Q: What does optB88-vdW//rev-vdW-DF2 give for the reaction Ru(PhEt)* → Ru* + PhEt* on Ru(0001) (PhEt: ethylbenzene) (remark: the same calculation in rev-vdW-DF2 missed its lab check; DFT didn't follow the whole path)?
A: The forward activation barrier from the adsorbed reactant is 0.91 eV.

Task: estimate the rev-vdW-DF2 result for dissociation of adsorbed cyclo[CH(O)CHCHCHCHCH] into cyclo[CCHCHCH(O)CHCH]* and H* on Mo(110) (remark: this method missed its lab check).
Answer: forward activation barrier from the adsorbed reactant 1.04 eV